According to rev-vdW-DF2, the reaction Ir(CH$_2$CHCH$_2$)$_3$* + O* → Ir(CH$_2$CHCH$_2$)$_2$(CH$_2$CCH$_2$)* + OH* on Ir(111) precovered with 5.0 O per nm² (supercell area of 1.61 nm²) has a C-H distance in the transition state (breaking bond) of 1.36 Å, a H-O distance in the transition state (forming bond) of 1.35 Å, a magnitude of the transition state's imaginary frequency (rigid slab) of 1309 cm-1, a net Bader charge on the adsorbate in the transition state of -0.23 e and a zero-point correction to the forward barrier of -0.11 eV.
According to rev-vdW-DF2, the reaction NiCp(NO)* → Ni(cyclo[CCHCHCHCH])(NO)* + H* on Al/Ni-terminated NiAl(110) precovered with 4.3 C2H5 per nm² (supercell area of 0.94 nm²) (remark: the barrier may be too high, as the path starts above the reactants' lowest state; the layer rearranges into a higher form than its reference, and a lower one may exist) has a C-H distance in the transition state (breaking bond) of 1.69 Å, a magnitude of the transition state's imaginary frequency (rigid slab) of 879 cm-1, a net Bader charge on the adsorbate in the transition state of -2.05 e and a zero-point correction to the forward barrier of -0.21 eV.
At the rev-vdW-DF2 level, the CHCCHC* → CCHCC* + H* step on the (101) face of Al/Cu-terminated θ-CuAl$_2$ shows a C-H distance in the transition state (breaking bond) of 1.78 Å, a magnitude of the transition state's imaginary frequency (rigid slab) of 839 cm-1, a net Bader charge on the adsorbate in the transition state of -3.71 e and a zero-point correction to the forward barrier of -0.14 eV.
At the rev-vdW-DF2 level, the reaction Rh(CH2CHCHCH2)(Cp)* → Rh(CH2CHCHCH)(Cp)* + H* on Rh(111) precovered with 10.2 O per nm² (supercell area of 1.57 nm²) shows a C-H distance in the transition state (breaking bond) of 1.68 Å, a magnitude of the transition state's imaginary frequency (rigid slab) of 757 cm-1, a net Bader charge on the adsorbate in the transition state of 0.46 e and a zero-point correction to the forward barrier of -0.18 eV.
According to rev-vdW-DF2, the reaction Ni(CH2CHCH2)(Cp)* → Ni(CH2CCH2)(Cp)* + H* on Ni-terminated δ-Ni2Si(100) (axes b < a < c) precovered with 2.9 N(CH3)2 per nm² (supercell area of 1.05 nm²) (remark: the layer rearranges into a higher form than its reference, and a lower one may exist) has a C-H distance in the transition state (breaking bond) of 1.83 Å, a magnitude of the transition state's imaginary frequency (rigid slab) of 505 cm-1, a net Bader charge on the adsorbate in the transition state of -0.65 e and a zero-point correction to the forward barrier of -0.19 eV.
At the rev-vdW-DF2 level, the reaction Ru(dmbd)(CO)3* + O* → Ru(CH3C(CH)C(CH2)CH3)(CO)3* + OH* on Ru(10-15) (dmbd: 2,3-dimethylbutadiene) (remark: the barrier may be far too high, as the path may not begin at the reactant's lowest pose) shows a C-H distance in the transition state (breaking bond) of 1.49 Å, a H-O distance in the transition state (forming bond) of 1.26 Å, a magnitude of the transition state's imaginary frequency (rigid slab) of 1632 cm-1, a net Bader charge on the adsorbate in the transition state of -1.81 e and a zero-point correction to the forward barrier of -0.15 eV.
According to rev-vdW-DF2, the reaction Mo(N(CH3)2)4* → Mo(CH3NCH2)(N(CH3)2)3* + H* on Mo(321) precovered with 5.4 Si per nm² (1.67 nm² cell) has a C-H distance in the transition state (breaking bond) of 1.59 Å, a magnitude of the transition state's imaginary frequency (rigid slab) of 788 cm-1, a net Bader charge on the adsorbate in the transition state of 0.23 e and a zero-point correction to the forward barrier of -0.15 eV.